{"compound": "B3AlN3As", "space_group": "Cm", "method": "r²SCAN+D3(BJ)-ATM", "volume [Å³/atom]": 8.8}